First-principles data

α-cristobalite SiO2(101) with 4.9 Q3 silanols (single Si-OH) per nm², reaction O-AlMeCl* + H2O → O-AlCl(OH)* + CH4 (co-reactant's ligand exchange; following O-H* + AlMe2Cl → O-AlMeCl* + CH4; the grafted Al is bonded to one O and one OH of the surface), 1.63 nm² surface cell
functional: HSE06-D3(BJ)//r²SCAN+rVV10
remark: r2SCAN+rVV10 missed its lab check on barriers
energy barrier measured from the adsorbed state: 1.21 eV
ETS − E(separated reactants): 0.11 eV
reverse reaction barrier relative to the adsorbed product state: 1.66 eV